Calculated properties

formula  symmetry  functional  calculated smallest direct band-gap energy Eg,dir [eV]  calculated band-gap energy (incl. SOC) [eV]  calculated lowest direct bandgap including spin-orbit interaction [eV]
Al₂SrTe₄  I422  HSE06  2.32  1.93  2.30